Task: estimate the r²SCAN ΔSCF on r²SCAN+rVV10 geometries result for a surface Hf atom (bonded to 6 O, and to N of the adsorbate; 3.2 Å below the adsorbate-free surface's top heavy atom) beside intact adsorbed MeNH2 on amorphous HfO2 with 6.7 OH groups/nm² (0.84 nm⁻² coverage) (remark: its lab check passed, but had no case like this; one small patch, and a learned potential made the glass; less sure for a transition metal in a compound).
Answer: Hf 4f7/2 relative binding energy (substrate line set to zero) 0.21 eV, initial-state term of ΔEB(Hf 4f7/2) relative to the substrate line 0.12 eV and Hf 4f7/2 core-level shift from the substrate line (final-state part only) 0.09 eV

Task: estimate the r²SCAN ΔSCF on r²SCAN+rVV10 geometries result for a Hf atom (bonded to 3 N and 5 C, and to O of the surface) of intact adsorbed HfCp(NMe2)3 on amorphous SiO2 with 4.1 F atoms/nm² (0.69 nm⁻² coverage) (remark: not checked against measurements; one small patch, and a learned potential made the glass; the surface is metastable, as it has a lower form; less sure for a transition metal in a compound).
Answer: Hf 4f7/2 binding energy shift with respect to Hf coordinated by 3 N and 5 C in gas-phase CpHf(NMe2)3 1.20 eV, initial-state part of the Hf 4f7/2 shift (relative to Hf bonded to 3 N and 5 C in gaseous HfCp(NMe2)3) 1.76 eV and final-state (screening) part of the Hf 4f7/2 shift (relative to Hf bonded to 3 N and 5 C in gaseous HfCp(NMe2)3) -0.56 eV

Q: What does PBEsol ΔSCF on r²SCAN+rVV10 geometries give for a Hf atom (bonded to 3 N and 5 C) of intact adsorbed HfCp(NMe2)3 on OH-terminated anatase TiO2(001) (4.7 terminal OH nm⁻²) (0.78 nm⁻² coverage) (remark: not checked against measurements; the real surface's full reconstruction is left out; at best metastable, as a reacted form is lower; less sure for a transition metal in a compound)?
A: The Hf 4f7/2 binding energy shift with respect to Hf coordinated by 3 N and 5 C in gas-phase CpHf(NMe2)3 is 0.65 eV.

Q: What does r²SCAN ΔSCF on r²SCAN+rVV10 geometries give for a Hf atom (in C9H24HfN3; bonded to 3 N, and to 2 N of the surface) of reacted Hf(NEtMe)4 (split into C9H24HfN3 (on Al and N) and C3H8N (on Al)) on clean AlN(10-10) (0.59 nm⁻² coverage) (remark: not checked against measurements; other products may be lower; less sure for a transition metal in a compound)?
A: The shift in Hf 4f7/2 binding energy from that of Hf with 4 N nearest neighbours in Hf(NEtMe)4 vapour is 1.15 eV, the initial-state contribution to the Hf 4f7/2 core-level shift relative to Hf bonded to 4 N in gaseous Hf(NEtMe)4 is 2.40 eV and the final-state relaxation contribution to the Hf 4f7/2 XPS shift relative to Hf bonded to 4 N in the gas-phase Hf(NEtMe)4 molecule is -1.25 eV.